Relaxed structures from a DFT study of Sn on C's site at the 30° Shockley partial in C (Fd-3m)

They can include metastable forms and reference structures, such as a clean host or a free molecule. Learned potentials proposed many of the starting structures, and made any amorphous part.

The defect in the dipole's cell (C575Sn, charge -2), relaxed in r2SCAN:
576
Lattice="13.4648 -12.3769 0.6472 12.7765 12.3769 -0.4994 0 0 10.0687" pbc="T T T"
C 7.87 5.915 -0.177
C 10.815 3.852 -0.054
C 16.62 4.382 -0.079
C 16.613 5.911 -0.085
C 9.348 6.428 -0.093
C 18.058 6.428 -0.128
C 9.384 7.979 -0.058
C 9.4 1.784 -0.026
C 13.768 1.802 0.003
C 10.846 2.311 -0.019
C 15.204 2.322 -0.021
C 15.179 3.86 -0.047
C 12.27 4.368 -0.041
C 12.265 5.908 -0.043
C 13.72 6.421 -0.041
C 13.737 7.96 -0.02
C 10.866 8.486 -0.007
C 15.185 8.469 -0.033
C 15.214 10.009 0.006
C 8.115 -0.292 0.131
C 9.504 0.238 0.072
C 10.961 10.032 0.069
C 12.393 10.543 0.075
C 8.14 -1.855 0.204
C 6.738 -3.945 0.313
C 6.737 -2.457 0.304
C 5.285 -4.433 0.377
C 19.866 -4.055 0.383
C 3.865 -1.861 0.476
C 3.894 -0.281 0.567
C 2.516 0.251 0.633
C 2.634 1.815 0.747
C 21.795 -1.677 0.754
C 25.91 -0.261 0.789
C 24.493 0.273 0.828
C 4.132 2.317 0.805
C 21.632 -0.184 0.936
C 4.161 3.861 0.861
C 21.676 2.388 1.004
C 21.683 3.908 1.014
C 5.644 4.357 0.974
C 20.237 1.89 1.119
C 8.611 3.842 1.141
C 18.788 4.405 1.108
C 18.784 5.925 1.106
C 7.141 6.422 1.061
C 6.03 -0.438 1.203
C 7.184 1.746 1.154
C 15.939 1.813 1.237
C 8.639 2.295 1.186
C 17.37 2.342 1.192
C 13.003 3.855 1.225
C 17.349 3.876 1.165
C 10.075 4.365 1.185
C 14.45 4.371 1.214
C 10.074 5.911 1.182
C 14.443 5.907 1.21
C 11.541 6.422 1.216
C 15.891 6.421 1.189
C 11.567 7.965 1.246
C 15.9 7.953 1.202
C 14.56 -0.254 1.318
C 18.868 -0.19 1.33
C 7.348 0.203 1.35
C 11.648 0.253 1.326
C 15.99 0.27 1.287
C 11.588 1.796 1.263
C 13.031 2.315 1.253
C 13.028 8.478 1.258
C 13.082 10.023 1.311
C 14.522 10.536 1.301
C 11.763 -10.537 1.4
C 13.215 -10.025 1.396
C 13.242 -8.484 1.433
C 14.701 -7.975 1.445
C 11.779 -4.378 1.445
C 13.221 -3.861 1.43
C 13.179 -2.318 1.395
C 10.278 -1.817 1.412
C 14.614 -1.8 1.381
C 10.22 -0.272 1.355
C 10.351 -7.961 1.475
C 10.351 -6.43 1.481
C 14.707 -6.431 1.459
C 11.795 -5.915 1.457
C 16.169 -5.921 1.484
C 16.159 -4.37 1.467
C 8.882 -3.886 1.494
C 17.625 -3.851 1.503
C 8.856 -2.347 1.461
C 17.565 -2.291 1.465
C 20.231 0.417 1.49
C 19.118 -6.46 1.615
C 7.456 -5.941 1.56
C 7.45 -4.421 1.556
C 6.015 -1.911 1.553
C 18.947 -1.687 1.619
C 20.608 -4.406 1.69
C 4.565 -3.919 1.662
C 4.583 -2.395 1.678
C 22.12 -3.87 1.832
C 4.745 0.213 1.798
C 1.802 -0.27 1.879
C 0.386 0.261 1.92
C 22.253 -2.312 1.962
C 23.715 -1.825 2.01
C 23.783 -0.245 2.086
C 4.869 1.765 2.06
C 22.404 0.315 2.151
C 22.407 1.869 2.22
C 6.387 2.248 2.303
C 6.387 3.822 2.285
C 20.959 4.421 2.295
C 7.865 5.905 2.349
C 19.503 2.446 2.362
C 19.503 3.932 2.353
C 7.864 4.349 2.363
C 16.622 4.383 2.437
C 16.615 5.913 2.431
C 9.339 6.428 2.426
C 18.06 6.428 2.389
C 18.101 0.323 2.526
C 9.391 1.782 2.494
C 13.769 1.802 2.519
C 18.082 1.864 2.458
C 10.842 2.309 2.5
C 15.206 2.323 2.495
C 10.812 3.852 2.465
C 15.18 3.861 2.469
C 12.269 4.367 2.477
C 12.264 5.908 2.475
C 13.721 6.421 2.477
C 9.358 7.982 2.456
C 13.738 7.961 2.499
C 10.843 8.486 2.51
C 15.19 8.472 2.485
C 15.229 10.015 2.523
C 13.922 -10.549 2.642
C 12.439 -1.805 2.641
C 12.391 -0.26 2.59
C 16.709 -0.234 2.569
C 9.464 0.24 2.603
C 13.822 0.259 2.567
C 10.917 10.033 2.589
C 12.37 10.545 2.595
C 11.061 -10.006 2.687
C 15.392 -10.035 2.66
C 11.075 -8.473 2.715
C 15.425 -8.492 2.705
C 12.522 -7.965 2.702
C 12.524 -6.428 2.712
C 13.975 -5.915 2.711
C 9.612 -4.39 2.739
C 13.957 -4.374 2.696
C 11.046 -3.867 2.703
C 15.407 -3.858 2.702
C 11.011 -2.326 2.669
C 15.352 -2.312 2.664
C 8.117 -1.837 2.726
C 16.787 -1.79 2.663
C 8.023 -0.301 2.659
C 16.898 -7.988 2.751
C 8.182 -6.441 2.796
C 16.906 -6.436 2.764
C 9.624 -5.921 2.752
C 18.379 -5.925 2.829
C 18.373 -4.36 2.803
C 6.719 -3.902 2.834
C 6.704 -2.356 2.825
C 19.839 -2.252 2.85
C 5.283 -4.423 2.895
C 19.856 -3.832 2.872
C 3.901 -1.86 2.992
C 4.001 -0.301 3.071
C 2.564 0.247 3.133
C 21.438 -1.767 3.153
C 20.274 0.425 3.176
C 25.894 -0.26 3.319
C 2.647 1.811 3.259
C 4.138 2.31 3.318
C 21.601 -0.215 3.351
C 24.475 0.272 3.359
C 4.164 3.861 3.375
C 20.255 1.899 3.54
C 21.681 2.397 3.504
C 21.685 3.913 3.527
C 5.645 4.359 3.489
C 18.786 4.41 3.636
C 18.783 5.928 3.631
C 7.121 6.448 3.559
C 18.951 -0.198 3.746
C 7.161 1.738 3.681
C 8.632 2.288 3.707
C 17.364 2.354 3.716
C 8.605 3.838 3.66
C 13.002 3.855 3.741
C 17.345 3.884 3.69
C 10.071 4.364 3.703
C 14.449 4.372 3.73
C 10.067 5.914 3.7
C 14.443 5.907 3.727
C 11.535 6.423 3.732
C 15.889 6.421 3.705
C 15.899 7.951 3.72
C 14.551 -0.253 3.839
C 11.65 0.253 3.834
C 15.981 0.272 3.81
C 11.589 1.797 3.777
C 15.935 1.817 3.758
C 13.03 2.315 3.768
C 11.553 7.966 3.76
C 13.02 8.478 3.771
C 13.07 10.023 3.821
C 14.52 10.537 3.811
C 11.758 -10.539 3.923
C 13.212 -10.025 3.917
C 13.215 -3.861 3.944
C 13.17 -2.318 3.907
C 10.278 -1.817 3.922
C 14.599 -1.801 3.892
C 10.226 -0.271 3.862
C 7.27 0.201 3.935
C 13.24 -8.484 3.951
C 10.351 -7.959 3.991
C 14.7 -7.974 3.963
C 10.351 -6.429 3.998
C 14.706 -6.431 3.975
C 11.794 -5.915 3.975
C 16.168 -5.918 4
C 11.776 -4.378 3.961
C 16.151 -4.369 3.98
C 8.883 -3.886 4.005
C 17.615 -3.846 4.014
C 8.857 -2.347 3.973
C 17.568 -2.294 3.952
C 19.064 -1.748 3.992
C 19.115 -6.45 4.128
C 7.456 -5.94 4.07
C 7.451 -4.421 4.064
C 20.589 -4.357 4.194
C 4.562 -3.922 4.184
C 4.574 -2.402 4.214
C 5.99 -1.908 4.164
C 22.08 -3.86 4.347
C 22.111 -2.31 4.442
C 1.811 -0.271 4.384
C 4.666 0.22 4.382
C 0.392 0.26 4.425
C 23.625 -1.814 4.492
C 5.974 -0.435 4.527
C 23.705 -0.25 4.606
C 4.847 1.776 4.589
C 22.256 0.293 4.665
C 22.356 1.851 4.732
C 6.379 2.261 4.822
C 6.381 3.829 4.802
C 20.96 4.412 4.811
C 19.533 2.346 4.872
C 19.52 3.891 4.866
C 7.858 4.359 4.874
C 7.854 5.926 4.859
C 16.612 5.915 4.949
C 9.33 6.439 4.94
C 18.058 6.43 4.907
C 18.194 0.306 5.011
C 9.4 1.782 5.008
C 13.764 1.804 5.035
C 18.105 1.839 4.955
C 10.845 2.311 5.015
C 15.199 2.326 5.011
C 10.814 3.853 4.98
C 15.176 3.864 4.985
C 12.269 4.368 4.993
C 16.617 4.389 4.954
C 12.263 5.908 4.99
C 13.719 6.421 4.993
C 9.339 7.995 4.976
C 13.735 7.959 5.013
C 10.827 8.491 5.02
C 15.184 8.469 5
C 15.215 10.01 5.039
C 16.771 -1.789 5.144
C 12.381 -0.26 5.107
C 16.737 -0.24 5.061
C 9.504 0.237 5.106
C 13.81 0.26 5.082
C 10.877 10.033 5.082
C 12.353 10.546 5.091
C 13.925 -10.55 5.155
C 11.039 -10.021 5.204
C 15.394 -10.036 5.175
C 11.064 -8.481 5.232
C 15.425 -8.494 5.22
C 12.516 -7.97 5.219
C 12.52 -6.431 5.228
C 13.971 -5.918 5.227
C 13.951 -4.376 5.21
C 11.044 -3.867 5.221
C 15.395 -3.859 5.211
C 11.006 -2.326 5.186
C 15.339 -2.311 5.154
C 8.14 -1.855 5.239
C 12.432 -1.806 5.157
C 8.115 -0.293 5.166
C 16.897 -7.99 5.266
C 8.179 -6.44 5.313
C 16.902 -6.438 5.279
C 9.622 -5.922 5.269
C 18.372 -5.923 5.343
C 9.609 -4.389 5.257
C 18.356 -4.36 5.313
C 6.738 -3.944 5.348
C 6.738 -2.457 5.339
C 19.795 -2.243 5.329
C 5.286 -4.432 5.412
C 19.834 -3.82 5.382
C 3.866 -1.861 5.51
C 3.895 -0.281 5.601
C 21.36 -1.766 5.718
C 2.517 0.251 5.667
C 25.893 -0.263 5.817
C 2.635 1.816 5.781
C 4.132 2.318 5.839
C 21.504 -0.228 5.944
C 24.47 0.265 5.859
C 4.159 3.863 5.894
C 21.665 2.382 6.036
C 21.679 3.906 6.047
C 5.641 4.361 6.005
C 20.224 1.893 6.148
C 18.786 4.409 6.142
C 18.783 5.927 6.141
C 7.114 6.456 6.072
C 6.031 -0.438 6.238
C 7.183 1.745 6.187
C 8.639 2.294 6.218
C 17.361 2.357 6.215
C 8.609 3.84 6.17
C 17.344 3.884 6.195
C 10.073 4.367 6.216
C 14.449 4.372 6.248
C 10.069 5.917 6.212
C 14.443 5.908 6.244
C 11.536 6.425 6.244
C 15.89 6.422 6.223
C 15.899 7.953 6.236
C 14.548 -0.252 6.342
C 18.854 -0.199 6.296
C 15.976 0.275 6.309
C 11.587 1.796 6.296
C 15.932 1.818 6.263
C 13.029 2.315 6.287
C 13.002 3.855 6.259
C 11.556 7.969 6.27
C 13.02 8.479 6.282
C 13.069 10.024 6.326
C 14.517 10.537 6.323
C 11.754 -10.544 6.433
C 13.21 -10.029 6.429
C 13.168 -2.318 6.42
C 17.489 -2.297 6.409
C 10.278 -1.817 6.446
C 14.594 -1.8 6.398
C 18.927 -1.777 6.411
C 10.22 -0.272 6.39
C 7.348 0.203 6.385
C 11.647 0.253 6.36
C 13.238 -8.487 6.467
C 10.347 -7.964 6.509
C 14.697 -7.978 6.479
C 10.348 -6.432 6.515
C 14.702 -6.435 6.491
C 11.793 -5.917 6.491
C 16.159 -5.924 6.516
C 11.776 -4.379 6.478
C 16.134 -4.377 6.49
C 8.883 -3.885 6.529
C 13.214 -3.862 6.461
C 17.576 -3.854 6.513
C 8.857 -2.347 6.497
C 20.203 0.413 6.508
C 19.108 -6.449 6.644
C 7.455 -5.94 6.595
C 7.45 -4.42 6.591
C 6.015 -1.911 6.587
C 20.571 -4.343 6.706
C 4.565 -3.919 6.696
C 4.584 -2.394 6.712
C 4.745 0.213 6.832
C 22.071 -3.851 6.882
C 1.798 -0.271 6.907
C 0.381 0.259 6.947
C 22.116 -2.31 7.009
C 23.641 -1.821 7
C 23.75 -0.256 7.105
C 4.868 1.766 7.093
C 22.365 0.28 7.169
C 22.391 1.85 7.241
C 6.386 2.249 7.335
C 6.386 3.824 7.315
C 20.956 4.418 7.328
C 19.497 2.441 7.39
C 19.501 3.929 7.386
C 7.864 4.352 7.383
C 7.865 5.908 7.362
C 18.06 6.428 7.425
C 18.072 0.337 7.5
C 9.392 1.782 7.528
C 18.071 1.867 7.461
C 10.842 2.309 7.533
C 15.205 2.323 7.528
C 10.813 3.852 7.497
C 15.179 3.861 7.503
C 12.269 4.368 7.509
C 16.621 4.382 7.471
C 12.264 5.909 7.506
C 16.614 5.913 7.466
C 9.34 6.433 7.453
C 13.72 6.422 7.509
C 9.363 7.99 7.491
C 13.737 7.962 7.528
C 10.85 8.488 7.533
C 15.188 8.473 7.515
C 19.497 -2.297 7.627
C 16.727 -1.789 7.647
C 12.391 -0.26 7.624
C 16.682 -0.227 7.578
C 9.464 0.24 7.638
C 13.82 0.26 7.6
C 13.769 1.803 7.553
C 10.931 10.033 7.589
C 15.225 10.015 7.551
C 12.375 10.544 7.599
C 13.919 -10.551 7.673
C 11.05 -10.016 7.716
C 15.389 -10.037 7.693
C 11.069 -8.479 7.748
C 15.421 -8.496 7.739
C 12.518 -7.969 7.735
C 12.521 -6.431 7.746
C 13.97 -5.918 7.744
C 13.951 -4.377 7.729
C 11.047 -3.868 7.739
C 15.394 -3.859 7.729
C 11.013 -2.326 7.705
C 15.321 -2.311 7.668
C 12.441 -1.805 7.676
C 8.023 -0.301 7.694
C 16.891 -7.993 7.784
C 8.181 -6.443 7.83
C 16.896 -6.446 7.796
C 9.624 -5.923 7.787
C 9.612 -4.391 7.775
C 18.334 -4.377 7.823
C 19.749 -3.791 7.831
C 8.118 -1.837 7.761
C 18.358 -5.934 7.858
C 5.283 -4.424 7.93
C 6.719 -3.902 7.869
C 6.705 -2.356 7.86
C 3.899 -1.86 8.023
C 3.999 -0.301 8.104
C 2.563 0.246 8.165
C 20.257 0.392 8.174
C 25.894 -0.261 8.339
C 2.645 1.81 8.291
C 21.621 -1.737 8.366
C 21.612 -0.231 8.414
C 24.474 0.271 8.382
C 4.137 2.309 8.351
C 4.162 3.858 8.407
C 21.675 2.385 8.532
C 5.645 4.358 8.52
C 20.247 1.876 8.567
C 21.682 3.906 8.558
C 7.142 6.431 8.563
C 18.776 -1.661 8.677
C 18.867 -0.176 8.68
C 7.161 1.739 8.714
C 8.632 2.29 8.739
C 17.365 2.343 8.744
C 8.607 3.84 8.689
C 17.347 3.877 8.723
C 10.074 4.364 8.734
C 18.787 4.405 8.67
C 10.073 5.912 8.73
C 18.783 5.925 8.666
C 15.889 6.42 8.74
C 15.978 0.272 8.841
C 11.59 1.797 8.812
C 15.935 1.814 8.792
C 13.032 2.315 8.803
C 13.003 3.855 8.775
C 14.45 4.371 8.765
C 14.443 5.907 8.761
C 11.54 6.423 8.763
C 11.566 7.967 8.79
C 15.897 7.951 8.754
C 13.027 8.478 8.801
C 13.077 10.022 8.847
C 14.522 10.536 8.84
C 13.21 -10.027 8.948
C 13.177 -2.318 8.946
C 17.466 -2.277 8.931
C 14.608 -1.798 8.928
C 10.228 -0.27 8.897
C 14.553 -0.253 8.874
C 11.652 0.253 8.869
C 11.756 -10.54 8.951
C 13.238 -8.486 8.984
C 10.35 -7.963 9.024
C 14.697 -7.976 8.997
C 10.35 -6.431 9.032
C 14.703 -6.433 9.01
C 11.794 -5.916 9.009
C 16.162 -5.924 9.035
C 11.779 -4.378 8.997
C 16.147 -4.373 9.017
C 8.884 -3.886 9.04
C 13.22 -3.861 8.982
C 17.6 -3.847 9.038
C 8.859 -2.347 9.008
C 10.281 -1.817 8.958
C 7.27 0.202 8.969
C 7.456 -5.942 9.105
C 7.451 -4.421 9.098
C 19.113 -6.454 9.154
C 20.62 -4.399 9.226
C 4.56 -3.922 9.218
C 4.572 -2.402 9.248
C 5.988 -1.907 9.197
C 22.15 -3.859 9.401
C 1.812 -0.272 9.415
C 4.665 0.219 9.416
C 22.37 -2.272 9.515
C 23.772 -1.817 9.534
C 0.394 0.258 9.455
C 5.974 -0.434 9.561
C 23.75 -0.243 9.637
C 4.847 1.776 9.623
C 22.297 0.323 9.699
C 22.37 1.863 9.763
C 6.384 3.829 9.835
C 20.96 4.407 9.845
C 6.38 2.261 9.856
C 19.536 2.329 9.907
C 19.522 3.881 9.9
C 7.864 4.356 9.907
C 18.183 0.293 10.039
C 18.109 1.824 9.993
Sn 20.034 -2.107 10.075
C 12.386 -0.26 10.144
C 16.74 -0.241 10.105
C 13.816 0.258 10.121
C 13.925 -10.551 10.187
C 11.046 -10.014 10.236
C 15.392 -10.039 10.208
C 13.959 -4.373 10.25
C 11.011 -2.326 10.223
C 15.358 -2.309 10.214
C 12.441 -1.805 10.195
C 16.793 -1.78 10.2
C 11.068 -8.478 10.266
C 15.423 -8.498 10.254
C 12.519 -7.968 10.253
C 16.893 -7.997 10.3
C 16.899 -6.452 10.313
C 8.179 -6.443 10.347
C 12.523 -6.429 10.264
C 9.623 -5.923 10.304
C 13.975 -5.916 10.263
C 9.61 -4.39 10.292
C 11.046 -3.867 10.256
C 15.409 -3.856 10.255
C 18.358 -5.948 10.376
C 18.37 -4.403 10.359
